Simulation summary

TaW2 intermetallic (space group No. 69), (001)-oriented surface, 6.7-Å-thick slab; MACE-MPA-0 (machine-learned potential); surface formation energy 3.3 J/m2
ordered Mg0.375Zn0.625O (space group No. 156), yttrium dopant on a magnesium site (site 1 of 3), 1/9 substitution; PBEsol (remark: doubtful); calculated largest energy gap near the Fermi level 0.905 eV
titanium molybdenum nitride TiMo7N8 (space group No. 156), carbon dopant on a nitrogen site (site 2 of 4), 1/16 substitution; r²SCAN; density of states within about 0.4 eV of the Fermi energy 0.431 states/eV per atom
Cs4I3Br (space group Im-3m), neutral I-on-Br antisite, 32-atom cell, from the pure elements; MACE-MPA-0+D3(BJ) (machine-learned potential); formation energy 0.3 eV